Experiment gives Sb2Te3 (R-3m) a = 4.26, c = 30.5 Å (Bi2Te3 type). PBE+D3(BJ) gives Sb2Te3 (R-3m) an a-axis length of 4.275 Å and a unit-cell edge length c of 29.82 Å.
SevenNet-0+D3(BJ) (machine-learned potential) predicts that AuAlSe2 (Pmn21) has a V/N of 24 Å^3/atom.
GGA-PBE predicts that IrCoGeSi (P2₁, #4) has a formation enthalpy of -0.4 eV atom⁻¹.
GGA-PBE gives CoCuAl (P3m1, #156) a net spin moment of 0.4 μB/atom.
RPBE gives a (100) thin film of SrAl₄ (about 9 Å thick, with La for the outermost Sr) (remark: doubtful) a DOS within ~0.2 eV of E_F of 0.393 states/eV per atom.
rev-vdW-DF2 predicts that a neutral Li interstitial in rhombohedral graphite (C) (R-3m) (under -0.75% of biaxial strain in the (0001) plane, 32-atom cell) has a maximum host-atom displacement of 0.236 Å.
rev-vdW-DF2 predicts that a 2D sheet of W₂MoS₃Se₃ (Cm, #8) (1 layer) (remark: doubtful) has a VBM depth below vacuum of 5.7 eV.
DFT-LDA gives TaWMoS₆ (P3m1, #156) a DOS within ~0.4 eV of E_F of 0.239 states/eV per atom.